Simulation summary

formula & system & theory & remark & dissociation energy into 2 separate interstitial H atoms 5.8 Å into amorphous Al2O3 (positive if bound), Fermi level at the valence band maximum of amorphous In3GaZn2O8 [eV] & Eb (positive = bound) vs. 2 isolated interstitial H atoms 5.8 Å into a-Al2O3, EF at midgap of a-In3GaZn2O8 [eV] \\
\hline
an O vacancy with added 2 H near the interface of amorphous Al2O3 on amorphous In3GaZn2O8 & 5.2 Å into the amorphous Al2O3 from interface 1 & r²SCAN & one site in one model; a nearby site is lower; a lower state of another sort isn't counted; a lower structure may be missing; the passivant doesn't stay bonded at the defect; not checked against measurements & -0.99 & -0.99 \\